DFT results

1. Σ7 (321)[-111] symmetric tilt grain boundary in fcc Al, pulled along its normal at 0 K with the lateral lattice held, 52-site bicrystal 4.9 Å across at its narrowest with boundaries 14 Å apart, 450 eV cutoff, strain counted from the clean bicrystal's length, tension positive: r²SCAN tensile stress at 16.5% strain 9.4 GPa
2. β-Si3N4, Y at the Si position, charge -2, spin 1/2, about Cs symmetry, nucleus: Si with 4 N at 1.65 to 1.81 Å, 2.9 Å from the atom with the most spin, mean of 2 alike: PBEsol on HSE06 geometries (remark: this charge is never the stable one) atomic spin population (Voronoi partitioning) 0.144 electrons
3. gaseous TiClBr, name: bromochlorotitanium: binary-encounter-Bethe (BEB) theory on Hartree-Fock orbitals with an ωB97M-V threshold (remark: not checked against measurements; Hartree-Fock's electronic state may differ from DFT's) ionization rate constant K_iz for Maxwellian electrons at T_e = 2 eV 3.4e-16 m³/s, ionization rate constant K_iz for Maxwellian electrons at T_e = 3 eV 2.8e-15 m³/s, ionization rate constant K_iz for Maxwellian electrons at T_e = 5 eV 1.7e-14 m³/s, ionization rate constant K_iz for Maxwellian electrons at T_e = 10 eV 8.4e-14 m³/s
4. Y-O bond breaking by HF(aq) in Y2O3 modeled as an YCl2(H2O)-OY(OH)2(H2O) cluster, 3 further explicit waters, etchant at 1 mol/L, a path on which the metal first binds the new group: B3LYP-D4/C-PCM (remark: this method missed its lab check; the metal has fewer neighbors than in many solids, so may react far more easily than its film; the metal may hold too few waters; ωB97M-V's barriers on metals are below measured ones; forms with a further bridge, which can be much lower, were left out) free energy rise between the two structures that determine the ωB97M-V barrier (25 °C) 39.0 kJ mol⁻¹
5. ion-pair production in the gas phase (e + CaI2 → CaI⁺ + I⁻ + e): B2GP-PLYP-D3(BJ)//ωB97X-D3(BJ) (remark: not checked against measurements) thermochemical threshold at 0 K 6.67 eV
6. wurtzite GaN [P63mc], Sn on Ga's site, in the growth that favours it most, with chemical potentials relative to the elements of 0 eV for Sn and -0.27 eV for Ga: r²SCAN with HSE06 band edges + a hydrogenic model with r²SCAN's band mass (remark: not checked against measurements) formation energy (charge 0, Fermi level at VBM) 2.84 eV
7. ferroelectric Pca2_1 Hf0.5Zr0.5O2(001) film sandwiched between W(110) electrodes under short-circuit conditions, 8 cation planes thick, ordered alloy, bcc W strained to fit the film, abrupt single-domain model, polarization counted from cubic fluorite, with 1 O removed for each outermost cation at its top interface, polarized away from the top interface: PBEsol on r²SCAN+rVV10 geometries (remark: not checked against measurements) out-of-plane E-field in the film (negative if depolarizing) 2.1 MV/cm
8. clean C54-TiSi2(001) slab, surface Ti atom (bonded to 5 Si, and to O of the adsorbate; level with the adsorbate-free surface's top heavy atom) beside reacted O2 (split into 2 × O (on Si and Ti)), coverage 0.64 per nm²: r²SCAN+rVV10 (remark: the thin slab distorts; the surface is metastable, as it has a lower form; other products may be lower) shortest Ti-Si bond distance 2.51 Å, max. Ti-Si bond distance 2.76 Å, Ti–O bond length to the adsorbate 1.83 Å
9. gaseous Fe(allyl)2⁺, rearranged, cation of: bis(allyl)iron: ωB97M-V//ωB97X-D3(BJ) spin multiplicity of the ground state 4
10. a-InGaZnO4 cooled at a rate of 270 × 10¹² K/s, Zn atom (bonded to 5 O; 3.81 Å from the defect) at an O vacancy holding one H (charge +1; as H on metal; the missing O was bonded to 2 In and 2 Ga; nearest metals Ga at 1.8 Å, In at 2.1 Å, Ga at 2.3 Å, In at 2.5 Å and In at 3.6 Å): r²SCAN (remark: such values missed their lab check; a learned potential made the glass) QCC C_Q for Zn-67 -10.2 MHz, η_Q 0.74
11. gaseous SiH(vinyl), name: hydrido(vinyl)silicon: CCSD(T)//ωB97X-D3(BJ) (remark: not checked against measurements) vertical ionisation energy (VIE) 8.75 eV, adiabatic ionization energy 8.30 eV, EA_v 0.86 eV, electron affinity E(optimized neutral) − E(optimized anion) 0.97 eV, E(neutral) − E(anion) at the anion's equilibrium geometry 0.98 eV
12. the gas-phase dissociative electron attachment e⁻ + SiClBr → SiBr⁻ + Cl: CCSD(T)//ωB97X-D3(BJ) (remark: not checked against measurements) thermochemical threshold at 0 K 2.99 eV
13. reaction HI* + O* → OH* + I* on Ru/Si-terminated CsCl-type RuSi(110): r²SCAN+rVV10//rev-vdW-DF2 (remark: not checked against measurements) ΔE_r (each adsorbed species calculated separately) -1.14 eV
14. the gas-phase dissociative ionization e⁻ + N2H → NH + N⁺ + 2 e⁻, parent molecule: diazenyl radical: B2GP-PLYP-D3(BJ)//ωB97X-D3(BJ) (remark: not checked against measurements; the neutral has a lower form) thermochemical threshold at 0 K 20.36 eV
15. clean Mo(110), MoOCl4 adsorbed on a full inhibitor layer of (dimethylamino)trimethylsilane (bound by SiMe3(NMe2) → SiC5H14N* + ½ H2; 2.0 per nm²), less one molecule per cell,, 1.54 nm² cell, gas at 10 Pa: transition-state theory on optB88-vdW//r²SCAN+rVV10 (remark: not checked against measurements; with estimated vibrations) log10 θ_eq of the intact molecule at 400 °C, neglecting reactions 0.0
16. the reaction CH2CC* → CHCC* + H* on Ni/Si-terminated NiSi(111): harmonic transition-state theory on RPBE//rev-vdW-DF2 log10 of the rate constant of the forward reaction in s⁻¹ at 200 °C 4.4, log10 of the rate constant of the forward reaction in s⁻¹ at 300 °C 5.9, log10 of the rate constant of the forward reaction in s⁻¹ at 400 °C 7.0, log10 of the reverse rate coefficient in s⁻¹ per surface site at 300 °C, for unit coverages of the reacting species 3.3
17. ordered Hf0.5Zr0.5O2 [Pc, No. 7], defect pair of Sr at the Hf position and H at an interstitial site, polar orthorhombic phase, Hf and Zr in alternate (001) planes, charge -3, C1 symmetry, local vibrational mode: the 3rd highest of 3: PBEsol at r²SCAN's lattice vibrational frequency in the harmonic approximation 1065 cm^-1
18. monoclinic HfO2 [P21/c], N on O's site next to N on O's site, charge +1, at a 3-fold site of O, C1 symmetry, local vibrational mode: the only one, mainly a stretch of N-N: r²SCAN (remark: its lab check passed, but had no case like this) harmonic isotopic shift on replacing both ¹⁴N atoms of the defect with ¹⁵N -37.1 cm^-1
19. amorphous SiO2 surface bearing 4.1 OH groups per nm², reaction O-H* + Ru(EtCp)2 → O-Ru(EtCp)* + EtCpH (Ru(EtCp)2 = bis(ethylcyclopentadienyl)ruthenium) at a full inhibitor layer of butyltrihydroxysilane (bound by Si(nBu)(OH)3 + H* → SiC4H11O2* + H2O; 2.8 per nm²), less one molecule per cell,, 1.45 nm² cell: rev-vdW-DF2//r²SCAN+rVV10 (remark: not checked against measurements; an unconfirmed saddle; one patch of a glass that a learned potential made; the slab has a lower form) E_TS − E(separated reactants) 1.15 eV, activation energy E_a referenced to the adsorbed state 2.13 eV
20. H-capped Ge(111) surface, one H per top-layer Ge atom, reaction Ge-H* + HfCl4 → Ge-HfCl3* + HCl (ligand exchange on a hydrogen-ended surface), 1.25 nm² cell: ωB97M-V//r²SCAN+rVV10 (remark: not checked against measurements) reactant adsorption energy (negative if bound) -0.48 eV, net reaction energy including product desorption, from separated reactants to separated products 1.15 eV, reaction energy from separated reactants to adsorbed products, before desorption 1.06 eV, desorption energy of the gas-phase product 0.09 eV
21. the gas-phase protolysis SiH2Cl2 + H2O2 → SiH2ClOOH + HCl: ωB97M-V//ωB97X-D3(BJ) 298 K reaction enthalpy -1.0 kJ mol⁻¹, reaction Gibbs free energy (T = 100 °C, p = 1 bar) 2.7 kJ mol⁻¹, reaction Gibbs free energy (T = 200 °C, p = 1 bar) 3.6 kJ mol⁻¹, reaction Gibbs free energy (T = 300 °C, p = 1 bar) 4.4 kJ mol⁻¹, reaction Gibbs free energy (T = 400 °C, p = 1 bar) 5.0 kJ mol⁻¹
22. monoclinic Ga2O3, Cl at the O position, on the 4i site with 3 Ga neighbours at a mean 1.91 Å: r²SCAN with HSE06 band edges + a hydrogenic model with r²SCAN's band mass (remark: the host's gap may be too narrow; this method missed its lab check) trap level E_t − E_v (0/1+) 4.17 eV, trap depth E_c − E_t (0/1+) 0.03 eV
23. t-Hf0.5Zr0.5O2:Mg (P42/nmc) with 3.12% Mg on the cation sublattice and 1.56% charge-compensating V_O on the O sublattice, clamped to the polar phase's (111) plane at -2% biaxial strain, in its own lowest orientation, one quasi-random Zr16Hf15MgO63 cell: r²SCAN+rVV10 (remark: this method missed its lab check; the tetragonal cell is distorted, and is tetragonal only on average) relative energy with respect to the ferroelectric Pca2_1 film 15.8 meV per formula unit
24. gas-phase reaction As(OiPr)3 → As(OH)(OiPr)2 + propene: ωB97M(2)//PBE0-D3(BJ) (remark: not checked against measurements) one-step enthalpy of the transition state relative to the reactants at 298 K 242.7 kJ mol⁻¹